Ca₂MnFeSi₂ (P-4m2, #115), shear strain of +6.75% between the [001] and [100] directions / DFT (PBE) / electronic density of states near the Fermi level (within about 0.2 eV) 0.587 states/eV per atom / spin polarization P close to the Fermi level -15.80 % / maximum site-projected spin moment 2.044 μB
copper indium oxide (CuInO₂) (P4mm, #99) / PBE+D4 (remark: doubtful: it includes the strain energy of another functional's geometry) / heat of formation -0.72 eV atom⁻¹
NiMn₂Se₄ (Fd-3m, #227), +1.5% uniaxial deformation along [001] / DFT (PBE) (remark: doubtful) / magnetization M 0.84 μB per atom
Ti₃W₃Al₂C₄ (P3m1, #156) / revPBE / electronic density of states near the Fermi level (within about 0.4 eV) 0.460 states/eV per atom
Sn₂Sb₂Se₅ (Cm, #8) / DFT (r2SCAN) / heat of formation -0.30 eV atom⁻¹; vs observed: Sn2Sb2Se5 (phase not stated): formation enthalpy = -338.6 kJ/mol (298 K, EMF)
CuMnV2O6 (R3) / PBE+U / average volume per atom 10.9 Å³/atom
HfTaSe4 (C2/m) / PBE+D3(BJ) / electronic density of states near the Fermi level (within about 0.2 eV) 0.348 states/eV per atom
GeSi3O8 (C2) / DFT (PBE) / average volume per atom 15.3 Å³/atom